Q: What does PBEsol give for Ti₄GeSi₃ in P2₁/m?
A: The formation energy from the elements is -0.80 eV per atom.

Q: What does HSE06 give for La₄Se₇S in P1?
A: The computed smallest direct band-gap energy E_g,dir is 1.30 eV.

Q: What does r²SCAN give for an intermetallic MgIn₂(103) slab in I4/mmm (remark: on (103), next to In and Mg)?
A: The r2SCAN activation energy for H₂ dissociation from the gas phase is 1.109 eV, the r2SCAN dissociative adsorption energy of H₂ (adjacent fragments) is 0.54 eV and the TS energy for H₂ bond scission calculated with the r2SCAN meta-GGA is 1.11 eV.

Q: What does r²SCAN give for intermetallic SmPdSn in Pnma (species: O2)?
A: The −ΔE_rxn for O₂ uptake is 9.89 eV per molecule and the gravimetric O₂ uptake in the first step is 2.6 %.

Q: What does r²SCAN give for intermetallic NbRu in Immm (spin polarization neglected)?
A: The formation energy from the elements is -0.31 eV per atom.

Task: estimate the r²SCAN result for niobium boride (NbB₃) in C2/c (face: (1 1 5)).
Answer: proportion of the equilibrium crystal habit covered by {115} faces 22 %

Q: What does a fit to the RPA's screening (on r2SCAN's bands) give for CuPt-ordered Ga₂AsP?
A: The inverse screening length is 1.23 Å⁻¹.

Task: estimate the r²SCAN result for Y2ZnSi3 in Fddd.
Answer: shear modulus 66 GPa and Young's modulus of elasticity 161 GPa